DFT results

Formula & Space group & Case & Functional & Electron effective mass [m_e] \\
\hline
SO3 & P21/c & [001]–[010] shear strain: +6.75% & r²SCAN+D4 & 0.79 \\
Li2CdSnS4 & I-42m & - & PBEsol & 0.24 \\
C16H6S6 & C2/c & pressure: 6 GPa & LDA & 1.77 \\
Mg2SiO4 & P-3m1 & -1.6% biaxial strain in the (0001) plane & HSE06 & 0.42 \\